Computed values

Task: estimate the ωB97X-D3(BJ) result for the gas-phase reaction Al(CH3CH(CH3)O)(CH3)2 + HOSiH2OSiH2OH → Al(OSiH2OSiH2OH)(CH3)2 + CH3CH(CH3)OH (path: proton relay through the neighboring OH; second reactant: a molecular model of a pair of neighbouring silanols; surface modeled: silica).
Answer: entropy of the singlet transition state relative to the separated reactants at 298 K and 1 bar -246.8 J/(mol K) and zero-point vibrational energy contribution to the enthalpy of activation from separated reactants along the singlet path -3.3 kJ/mol

Task: estimate the r2SCAN result for an O atom (bonded to 2 In and 2 Zn; to 2 In and 1 Zn without the defect; 2.46 Å from the defect) at interstitial H (charge -1; as H on metal; nearest metals Zn at 1.8 Å, In at 1.9 Å, Zn at 2.5 Å, In at 3.4 Å and Zn at 3.5 Å) in amorphous InGaZnO4 (cooled at 3 K/ps) (remark: such values missed their lab check; a learned potential made the glass; usually not the lowest form at this charge; includes a lasting rearrangement of the glass).
Answer: ¹⁷O quadrupolar coupling constant C_Q -2.05 MHz and EFG asymmetry parameter η 0.71

Q: What does r2SCAN+rVV10 give for Cr(CO)₆ on Si(111) terminated by one H atom per surface Si atom (molecular adsorption, coverage 0.87 nm⁻²)?
A: The adsorbate charge state from Bader charge analysis (net charge, electron gain negative) is -0.03 e and the VL shift upon adsorption is -0.03 eV.

Task: estimate the PBEsol + non-self-consistent spin-orbit coupling on rescaled r2SCAN geometries result for a free-standing [101̄0] nanowire (d = 0.87 nm) of Os (space group P6₃/mmc) (20-atom repeat unit, axial transport at 300 K) (remark: not checked against measurements; functionals differ widely on its moments).
Answer: conductance in the ballistic limit 4.67 G₀, G_ballistic/A 0.615 ×10¹⁵ S/m², area-normalized ballistic conductance relative to bulk 0.564 and σ/σ_bulk in the constant relaxation time approximation with τ = τ_bulk 0.111

Q: What does ωB97M-V//ωB97X-D3(BJ) give for gaseous SCl3 (name: sulfur trichloride) (remark: not checked against measurements)?
A: The first vertical ionization energy is 9.44 eV, the vertical EA is 2.78 eV and the anion VDE is 4.47 eV.

Q: What does HSE06 give for As on O's site in bixbyite In2O3 (space group Ia-3) (in its lowest form at each charge) (remark: not checked against measurements)?
A: The P_min (q = +1, EF at VBM), lowest principal value of the elastic dipole tensor Pij (P > 0 for expansion) is 11.3 eV, the intermediate principal component of the defect elastic dipole in charge state +1, Fermi energy at the valence-band maximum, positive for a defect that expands the host is 17.5 eV and the largest elastic dipole eigenvalue at charge +1, Fermi energy at the valence-band maximum (positive if the lattice expands) is 29.8 eV.

Task: estimate the RPBE//rev-vdW-DF2 result for the reaction CH3C(CH2)CHC(CH3)CH2O* → dmpd* + O* on Ru(0001) (dmpd: 2,4-dimethylpentadienyl).
Answer: intrinsic activation energy of the surface step, from the adsorbed reactant 0.68 eV

Task: estimate the r2SCAN+rVV10//rev-vdW-DF2 result for CH₃CH₂CH₂C adsorbed at the Al-terminated γ-TiAl(110) surface (remark: the same calculation in rev-vdW-DF2 missed its lab check; the slab's lower magnetic state isn't used).
Answer: formation energy ΔEf with respect to gaseous CH₄ and H₂ 2.91 eV

Task: estimate the r2SCAN result for an interstitial C solute at the symmetric Σ5 (210) grain boundary with tilt axis [001] in CsCl-structure RuAl (solute coverage 0.84 atoms/nm²) (remark: not checked against measurements).
Answer: lowest segregation energy relative to the same kind of site in bulk RuAl (negative if bound) -0.61 eV

Task: estimate the r2SCAN result for the complex formed by a hydrogen interstitial defect and a fluorine interstitial defect in monoclinic ZrO₂ (charge +1, C1 symmetry, local vibrational mode: the 2nd highest of 2, a bend or wag of H across its bond to O).
Answer: mode kinetic energy fraction on the defect H 0.83 and normalized kinetic energy distribution (KED) weight in the mode for a neighboring O atom 0.97 Å away from the defect's H 0.09

Q: What does HSE06 (partly with r2SCAN force constants) + T-matrix give for a hydrogen interstitial defect in 4H-SiC (space group P6₃mc) (4H phase, in the -1 charge state) (remark: not checked against measurements; the defect's scattering is probably a little low; a weak resonance can come from the cell's size)?
A: The phonon frequency at the scattering resonance is 6.9 THz.

Q: What does TASK on r2SCAN+rVV10 geometries give for 2H-WSe2 (P63/mmc) with Ta on 4.17% of the W sites (6.7×10²⁰ cm⁻³) (bulk layered crystal, periodic array of neutral dopants, at the undoped r2SCAN+rVV10 lattice, no spin-orbit coupling) (remark: not checked against measurements)?
A: The dopant-induced VB edge shift (host-core reference) is 0.080 eV, the Bloch character retained by the valence band edge is 96 %, the Ta contribution to the valence band maximum is 3.7 %, the change in CBM energy due to doping, with the host atom cores as reference is 0.033 eV, the unfolded spectral weight of the conduction band minimum is 97 % and the Ta character at the bottom of the conduction band is 0.4 %.

Q: What does PBEsol give for wurtzite Al₀.₇₅Sc₀.₂₅N doped with 12.5% B on the cation sites (fully relaxed, single Al₃₀Sc₁₂B₆N₄₈ SQS)?
A: The open-circuit longitudinal sound velocity along the c axis is 8.98 km s⁻¹.

Task: estimate the ωB97M-V//ωB97X-D3(BJ) result for the gas-phase dissociation SbH2(NEtMe) → SbH2 + NEtMe (remark: not checked against measurements).
Answer: 0 K bond dissociation energy 1.98 eV

Q: What does r2SCAN+rVV10 give for the band of the N-C stretch of CH2 bonded to C and N (mixed with the N-C stretch of CH3 bonded to N; skeletal bend at Hf bonded to Ge and three N; one mode per cell) at the reacting site after the step Ge-H* + Hf(NEtMe)4 → Ge-Hf(NEtMe)3* + HNEtMe on Ge(100)-(2×1), with one H on each dimer atom (1.3 nm² cell) (remark: the product may have lower forms)?
A: The harmonic frequency ω is 1176 1/cm.

Q: What does r2SCAN give for the C–vacancy complex in Pt (space group Fm3̄m) (C with 5 neighboring Pt, incl. vacancy formation, μ_C from diamond) (remark: not checked against measurements; run without spin, though r2SCAN would give the crystal moments)?
A: The energy of solution ΔE_sol (ZPE not included) is 2.05 eV.